Calculated properties

According to HSE06 hybrid DFT, cubic YAs (#216) has a magnetic moment of 0.00 μB per atom.
At the r2SCAN meta-GGA level, tetragonal CuCo$_{2}$O$_{4}$ (#141) shows a magnetic moment of 0.00 μB per atom.